At the r2SCAN+rVV10 level, C5H6O3 (space group P2_12_12_1) shows a mean Bader effective charge Q_B of C of 0.63 e, a mean Bader effective charge Q_B of H of 0.07 e and a mean Bader effective charge Q_B of O of -1.19 e.
According to r2SCAN, CmTaO4 (space group P2/c) has a mean net atomic charge of curium from Bader analysis of 2.20 e, a mean Bader effective charge Q_B of Ta of 2.96 e and a mean Bader effective charge Q_B of O of -1.29 e.
According to r2SCAN+rVV10, CaSbAs (space group Cmcm) has a mean Bader effective charge Q_B of Ca of 1.41 e, a mean Bader effective charge Q_B of Sb of -0.54 e and a mean Bader effective charge Q_B of As of -0.87 e.
According to r2SCAN, Sc2ZrZnN (space group P4/mmm) has a mean Bader effective charge Q_B of Sc of 1.46 e, a mean Bader effective charge Q_B of Zr of 1.25 e, a mean Bader effective charge Q_B of Zn of -2.08 e and a mean Bader effective charge Q_B of N of -2.09 e.
According to r2SCAN, Na3ReO4(OH)2 (space group P2_1/m) has a mean Bader effective charge Q_B of Na of 0.89 e, a mean Bader effective charge Q_B of Re of 3.06 e, a mean Bader effective charge Q_B of O of -1.15 e and a mean Bader effective charge Q_B of H of 0.57 e.
According to r2SCAN+U+rVV10, NiMnCl4 (space group P2/m) has a mean Bader effective charge Q_B of Ni of 1.17 e, a mean Bader effective charge Q_B of Mn of 1.44 e and a mean Bader effective charge Q_B of Cl of -0.65 e.
At the r2SCAN level, K3Na3ZnF8 (space group R-3m) shows a mean Bader effective charge Q_B of K of 0.87 e, a mean Bader effective charge Q_B of Na of 0.90 e, a mean Bader effective charge Q_B of Zn of 1.48 e and a mean Bader effective charge Q_B of F of -0.85 e.
According to r2SCAN, Ca2Zn2Ge (space group C2/m) has a mean Bader effective charge Q_B of Ca of 1.35 e, a mean Bader effective charge Q_B of Zn of -0.60 e and a mean Bader effective charge Q_B of Ge of -1.49 e.